DFT results

Q: What does r2SCAN+rVV10 give for GaAl₂AsS₃ [Cm]?
A: The net spin moment is 0.00 Bohr magnetons per atom.

Q: What does r²SCAN give for chromium(III) carbodiimide [R3̄c]?
A: The net spin moment is 0.55 Bohr magnetons per atom.

Q: What does r2SCAN+rVV10 give for Li₂Pb₂Te₃ [R3̄m]?
A: The net spin moment is 0.00 Bohr magnetons per atom.

Task: estimate the r²SCAN result for K₂HI₂O₆Cl [Pca2₁].
Answer: net spin moment 0.00 Bohr magnetons per atom

Task: estimate the r²SCAN result for Ag3Ir(CN)6 [Im-3m].
Answer: net spin moment 0.00 Bohr magnetons per atom

Q: What does HSE06+D3 give for LiTlSe [Pnma]?
A: The net spin moment is 0.00 Bohr magnetons per atom.

Task: estimate the rev-vdW-DF2 result for NaZn₂As₂ [I4/mmm].
Answer: net spin moment 0.00 Bohr magnetons per atom

Q: What does r²SCAN give for OsBeGe [P4/nmm]?
A: The net spin moment is 0.00 Bohr magnetons per atom.

Q: What does GGA-PBEsol give for Sc₃MgZr₄Pt₈ [Pm3̄m]?
A: The net spin moment is 0.00 Bohr magnetons per atom.

Task: estimate the r²SCAN result for ScRuP [Pnma].
Answer: net spin moment 0.00 Bohr magnetons per atom

Q: What does vdW-DF3-opt2 give for Ta₃Mo₂Se₂ [I4/mmm]?
A: The net spin moment is 0.00 Bohr magnetons per atom.

Task: estimate the r2SCAN+rVV10 result for ScRhP [Pnma].
Answer: net spin moment 0.00 Bohr magnetons per atom

Q: What does rev-vdW-DF2 give for thallium antimony disulfide [Pm]?
A: The net spin moment is 0.00 Bohr magnetons per atom.

Task: estimate the r²SCAN result for Ba6P2NCl3 [C2/m].
Answer: net spin moment 0.00 Bohr magnetons per atom

Q: What does r²SCAN give for Li₂TcN₃ [Cmc2₁]?
A: The net spin moment is 0.00 Bohr magnetons per atom.

Q: What does r²SCAN give for RbCd₃V₃O₁₁ [P2₁/c]?
A: The net spin moment is 0.00 Bohr magnetons per atom.

Task: estimate the rev-vdW-DF2 result for AgOCN [P21/m].
Answer: net spin moment 0.00 Bohr magnetons per atom

Q: What does r²SCAN give for tetragonal bismuth(III) oxyiodide?
A: The net spin moment is 0.00 Bohr magnetons per atom.

Q: What does r²SCAN give for MgCdGeSe₄ [Imma]?
A: The net spin moment is 0.00 Bohr magnetons per atom.

Task: estimate the r²SCAN result for Na12MgTe3F8 [I-43m].
Answer: net spin moment 0.00 Bohr magnetons per atom

Task: estimate the r²SCAN result for Al2BP2O8(PO4) [I-4].
Answer: net spin moment 0.00 Bohr magnetons per atom

Task: estimate the optB86b-vdW result for Tl₂PbO₂ [R3̄m].
Answer: net spin moment 0.00 Bohr magnetons per atom

Task: estimate the r²SCAN result for LiRhAs [Pnma].
Answer: net spin moment 0.00 Bohr magnetons per atom

Q: What does r²SCAN give for Li2MgSiS4 [Pmn21]?
A: The net spin moment is 0.00 Bohr magnetons per atom.

Q: What does GGA-PBE give for CeIr₃As [P4mm]?
A: The net spin moment is 0.00 Bohr magnetons per atom.

Task: estimate the r²SCAN result for Cs₂NaI [R3̄m].
Answer: net spin moment 0.00 Bohr magnetons per atom

Task: estimate the r²SCAN result for tetragonal YC2 [I4/mmm].
Answer: net spin moment 0.00 Bohr magnetons per atom

Q: What does GGA-PBEsol give for YAlC [Cmcm]?
A: The net spin moment is 0.00 Bohr magnetons per atom.

Q: What does r2SCAN+rVV10 give for BaAg₂SiTe₄ [I222]?
A: The net spin moment is 0.00 Bohr magnetons per atom.

Q: What does r2SCAN+rVV10 give for AsTeI [Pc]?
A: The net spin moment is 0.00 Bohr magnetons per atom.

Q: What does r²SCAN give for indium antimony telluride [P3̄m1]?
A: The net spin moment is 0.00 Bohr magnetons per atom.

Task: estimate the r2SCAN+D4 result for SbSeCl [P2₁/m].
Answer: net spin moment 0.00 Bohr magnetons per atom